At the r²SCAN molecular dynamics level, the recoil ejection of F from the surface of fluorinated α-Al2O3(0001) with 15.3 bridging F per nm² (highest-lying F (2 F-Al bonds to the surface) kicked 25° from the outward normal at a random open azimuth, 1.37 nm² in-plane cell, 0 K) (remark: not checked against measurements) shows a recoil energy threshold of 9.27 eV and a ratio of the threshold recoil energy Tth to the fixed-atom removal energy E_rem of 1.18.
At the r²SCAN molecular dynamics level, the recoil ejection of Br from the surface of clean Mo(110) + 7.2 Br/nm² (Br knocked outward at 0° to the surface normal, no atom higher, 3 Br-Mo bonds to the substrate, 0.84 nm² supercell at 0 K) (remark: this method missed its lab check on differences between elements' cohesive energies; the fragment may still share charge with the slab where its flight was stopped) shows a recoil energy threshold of 3.98 eV and a ratio of the threshold recoil energy Tth to the fixed-atom removal energy E_rem of 1.07.
At the r²SCAN molecular dynamics level, the recoil ejection of CuI from the surface of clean Cu(111) + 4.6 I/nm² (kick along the outward normal to the group CuI as a whole with ligands that it shared with its neighbours, which has 9 Cu-Cu and 2 I-Cu bonds to the surface and whose Cu lies 2.22 Å below the highest atom, 0.66 nm² cell at 0 K) (remark: this method missed its lab check on differences between elements' cohesive energies; it passes close to another atom; the threshold for a recoil of one of its atoms alone could be quite different) shows a recoil energy threshold of 5.97 eV and a ratio of the threshold recoil energy Tth to the fixed-atom removal energy E_rem of 1.27.
According to r²SCAN molecular dynamics, the recoil ejection of SiO from the surface of Si0.5Ge0.5(100)-(2×1) with one H on each dimer atom, then O added at 6.5 per nm² (kick along the outward normal to the group SiO as a whole with ligands that it shared with its neighbours, which has 2 Si-Si, 1 Si-Ge and 1 O-Si bonds to the surface and whose Si lies 3.56 Å below the highest atom, 1.22 nm² cell at 0 K) (remark: not checked against measurements; it probably has to squeeze past another atom; the threshold for a recoil of one of its atoms alone could be quite different) has a recoil energy threshold of 10.7 eV and a ratio of the threshold recoil energy Tth to the fixed-atom removal energy E_rem of 1.37.
According to r²SCAN molecular dynamics, the recoil ejection of TiO2 from the surface of initially bare TiN(100) slab with O in place of N at 5.6 per nm² (kick along the outward normal to the entire TiO2 group with the ligands it shares with neighbours, 3 Ti–N and 8 O–Ti surface bonds, Ti 0.27 Å beneath the top atom, cell area 0.71 nm², 0 K) (remark: not checked against measurements; the threshold for a recoil of one of its atoms alone could be quite different) has a recoil energy threshold of 16.7 eV and a ratio of the threshold recoil energy Tth to the fixed-atom removal energy E_rem of 1.01.
According to r²SCAN molecular dynamics, the recoil ejection of O from the surface of bare bixbyite In2O3(111) (highest-lying O (3 O-In bonds to the surface) kicked 50° from the outward normal at a random open azimuth, 1.78 nm² in-plane cell, 0 K) (remark: not checked against measurements; not converged with the k-mesh; a weaker kick sends it skimming sideways, and might free it in the end) has a recoil energy threshold of 7.64 eV and a ratio of the threshold recoil energy Tth to the fixed-atom removal energy E_rem of 1.28.
According to r²SCAN molecular dynamics, the recoil ejection of AlF from the surface of clean Al(111) + 14.5 F/nm² (AlF kicked as a whole normal to and out of the surface, 1 Al-Al and 4 Al-F bonds to the surface, Al lying 1.46 Å below the top atom, 0.83 nm² lateral cell, 0 K) (remark: this method missed its lab check on differences between elements' cohesive energies; may be off, as the trajectory didn't conserve energy well; the threshold for a recoil of one of its atoms alone could be quite different) has a minimum recoil energy for the Al to leave as AlF2 of 8.10 eV.
At the r²SCAN molecular dynamics level, the recoil ejection of Mg from the surface of initially bare MgO(100), with O replaced by 2 Cl at 5.7 per nm² (Mg sitting 1.42 Å below the top atom, 6-fold coordinated to substrate Cl, kicked straight out along the normal, lateral cell area 1.41 nm², 0 K) (remark: not checked against measurements; it probably has to squeeze past another atom) shows a recoil energy threshold of 11.2 eV and a ratio of the threshold recoil energy Tth to the fixed-atom removal energy E_rem of 1.17.
At the r²SCAN molecular dynamics level, the recoil ejection of Cl from the surface of initially clean m-HfO2(-111) carrying 0.8 added HCl per nm² (Cl knocked outward at 0° to the surface normal, no atom higher, 3 Cl-Hf bonds to the substrate, 1.31 nm² supercell at 0 K) (remark: not checked against measurements; it probably comes clear as an ion, and the cost of making it neutral is counted) shows a recoil energy threshold of 6.06 eV and a ratio of the threshold recoil energy Tth to the fixed-atom removal energy E_rem of 1.10.
At the r²SCAN molecular dynamics level, the recoil ejection of Ru from the surface of clean Ru(10-10) surface (outermost Ru with 8 Ru–Ru bonds to the surface, kicked 50° from the outward normal at a random open azimuth, 0.92 nm² cell, 0 K) (remark: this method missed its lab check on differences between elements' cohesive energies; r2SCAN probably overstates the slab's magnetism; it probably has to squeeze past another atom; a weaker kick sends it skimming sideways, and might free it in the end) shows a recoil energy threshold of 16.8 eV and a ratio of the threshold recoil energy Tth to the fixed-atom removal energy E_rem of 2.18.
According to r²SCAN molecular dynamics, the recoil ejection of F from the surface of initially bare Ge(100), with buckled dimers (p(2×2)), then modified (added F: 12.5 per nm²) (kick along the outward normal to the F atom, which has 1 F-Ge bond to the surface and is outermost, 1.28 nm² cell at 0 K) (remark: this method missed its lab check on differences between elements' cohesive energies) has a recoil energy threshold of 5.30 eV and a ratio of the threshold recoil energy Tth to the fixed-atom removal energy E_rem of 1.08.
At the r²SCAN molecular dynamics level, the recoil ejection of S from the surface of O-dosed single-layer MoS2, 5.7 O per nm² (kick along the outward normal to the S atom, which has 2 S-Mo and 1 S-S bonds to the surface and lies 4.55 Å below the highest atom, 1.40 nm² cell at 0 K) (remark: not checked against measurements; it passes close to another atom) shows a recoil energy threshold of 6.62 eV and a ratio of the threshold recoil energy Tth to the fixed-atom removal energy E_rem of 1.35.
According to r²SCAN molecular dynamics, the recoil ejection of GaCl from the surface of initially bare GaAs(110), then modified (added Cl: 5.9 per nm²) (kick along the outward normal to the group GaCl as a whole, which has 2 Ga-As and 1 Ga-Cl bonds to the surface and whose Ga lies 1.95 Å below the highest atom, 1.35 nm² cell at 0 K) (remark: not checked against measurements; may be off, as the trajectory didn't conserve energy well; the threshold for a recoil of one of its atoms alone could be quite different) has a recoil energy threshold of 4.09 eV and a ratio of the threshold recoil energy Tth to the fixed-atom removal energy E_rem of 1.27.
According to r²SCAN molecular dynamics, the recoil ejection of Ir from the surface of clean Ir(111) surface (θ = 0° kick along the outward normal to the uppermost atom (Ir, 9 Ir-Ir bonds), 0.76 nm² cell, 0 K) (remark: this method missed its lab check on differences between elements' cohesive energies) has a recoil energy threshold of 9.34 eV and a ratio of the threshold recoil energy Tth to the fixed-atom removal energy E_rem of 1.04.
According to r²SCAN molecular dynamics, the recoil ejection of Br from the surface of HBr-modified Si(100) (6.8 HBr nm⁻² added to the bare p(2×2) buckled-dimer surface) (Br knocked outward at 0° to the surface normal, no atom higher, 1 Br-Si bond to the substrate, 1.18 nm² supercell at 0 K) (remark: this method missed its lab check on differences between elements' cohesive energies; may be off, as the trajectory didn't conserve energy well) has a minimum recoil energy for the Br to leave as Br2(SiH) of 4.00 eV.